Simulation summary

[r2SCAN] Al4NiNd [Cmcm]: shear modulus G = 65 GPa, Young's modulus of elasticity = 159 GPa
[r2SCAN+rVV10] 2H-GaAs: shear modulus G = 47 GPa, Young's modulus of elasticity = 117 GPa; vs experiment: GaAs (zincblende, F-43m): shear modulus = 48.8 GPa (isotropic polycrystal average), Young's modulus = 120 GPa
[PBEsol] Y2AuS [Cmcm]: shear modulus G = 38 GPa, Young's modulus of elasticity = 99.9 GPa
[r2SCAN] Pd6CoFe [P4/mmm]: shear modulus G = 64 GPa, Young's modulus of elasticity = 171 GPa
[r2SCAN+rVV10] SrLi2Br4 [C2/m]: shear modulus G = 5 GPa, Young's modulus of elasticity = 14 GPa
[r2SCAN] Ca3BO3As [P6_3/mmc]: shear modulus G = 48 GPa, Young's modulus of elasticity = 118 GPa
[r2SCAN+rVV10] Sn3RbAs3 [Pnma]: shear modulus G = 17 GPa, Young's modulus of elasticity = 42 GPa
[r2SCAN] BaNiZn2 [Cmcm]: shear modulus G = 25 GPa, Young's modulus of elasticity = 64 GPa
[r2SCAN] Al9Co3Nd2 [Cmcm]: shear modulus G = 78 GPa, Young's modulus of elasticity = 191 GPa
[r2SCAN+U+rVV10] VSnLiO4 [Imma]: shear modulus G = 70 GPa, Young's modulus of elasticity = 176 GPa
[r2SCAN] GaAlO3 [R32]: shear modulus G = 129 GPa, Young's modulus of elasticity = 330 GPa
[r2SCAN] GaLiH4 [Cmcm]: shear modulus G = 12 GPa, Young's modulus of elasticity = 28 GPa
[r2SCAN] GaZrLi [P4/nmm]: shear modulus G = 33 GPa, Young's modulus of elasticity = 85 GPa
[r2SCAN] Sc2TeS [R3m]: shear modulus G = 55 GPa, Young's modulus of elasticity = 136 GPa
[r2SCAN+rVV10] Zr3Te2S4 [P3m1]: shear modulus G = 21 GPa, Young's modulus of elasticity = 52 GPa
[r2SCAN] ZrGe2 [Cmcm]: shear modulus G = 79 GPa, Young's modulus of elasticity = 193 GPa
[r2SCAN] Y3Co3Ru [Cmcm]: shear modulus G = 31 GPa, Young's modulus of elasticity = 84 GPa
[r2SCAN+U] VCrO3 [R3c]: shear modulus G = 106 GPa, Young's modulus of elasticity = 275 GPa
[r2SCAN] K2Al2O7H6 [Aea2]: shear modulus G = 16 GPa, Young's modulus of elasticity = 42 GPa
[r2SCAN] In2MgC2 [P-3m1]: shear modulus G = 30 GPa, Young's modulus of elasticity = 83 GPa
[r2SCAN] KTeF5 [Pbcm]: shear modulus G = 9 GPa, Young's modulus of elasticity = 23 GPa
[r2SCAN] Ga3Ba4Si [Pmm2], without spin polarization: shear modulus G = 12.6 GPa, Young's modulus of elasticity = 32.3 GPa
[r2SCAN] GaTlTe2 [I4/mcm]: shear modulus G = 14 GPa, Young's modulus of elasticity = 36 GPa
[r2SCAN] Ba2PCl [R-3m]: shear modulus G = 17 GPa, Young's modulus of elasticity = 44 GPa
[r2SCAN+rVV10] AsTeBr [C2/m]: shear modulus G = 10 GPa, Young's modulus of elasticity = 26 GPa
[r2SCAN+U] VCa2O3 [P-3m1]: shear modulus G = 93 GPa, Young's modulus of elasticity = 227 GPa
[r2SCAN] TiLiKF6 [Pnma]: shear modulus G = 18 GPa, Young's modulus of elasticity = 47 GPa
[r2SCAN+rVV10] InMg2AgSe4 [Pmn2_1]: shear modulus G = 14 GPa, Young's modulus of elasticity = 39 GPa
[r2SCAN] Sn2NiLa3 [Pnma]: shear modulus G = 26 GPa, Young's modulus of elasticity = 66 GPa
[r2SCAN] monoclinic Cr5Te8 [C2/m]: shear modulus G = 24 GPa, Young's modulus of elasticity = 61 GPa
[r2SCAN] Al3Si2P3 [R3m]: shear modulus G = 53 GPa, Young's modulus of elasticity = 132 GPa
[r2SCAN] Ni2CoTi [Amm2]: shear modulus G = 99 GPa, Young's modulus of elasticity = 254 GPa